DFT results

BaPbF4 [P4/mmm] was studied in DFT-r2SCAN, where its mass density equals 6.29 g/cc, its E_hull (compound itself excluded from the hull) equals 7 meV/atom and its cohesive energy of the solid equals 4.76 eV atom⁻¹.

Cs2Nb2O3N2 [C2/m, no. 12] was studied in DFT-r2SCAN, where its mass density equals 5.05 g/cc, its E_hull (compound itself excluded from the hull) equals 11 meV/atom and its cohesive energy of the solid equals 5.55 eV atom⁻¹.